{"compound": "Si(100)-(2×1) surface with all dimers doubly occupied by F (one per dimer atom)", "system": "one impact of a neutral 5 eV F atom, normal incidence, aimed 0.1 Å from the highest Si atom, on a line passing 0.59 Å from an F 1.5 Å above the top and 0.10 Å from an Si at the top, slab at 0 K, depths below the host's highest atom, negative above it", "method": "r2SCAN molecular dynamics", "remark": "one trajectory, not a mean", "distance between the projectile and the closest atom at time 459.1 fs [Å]": 1.76}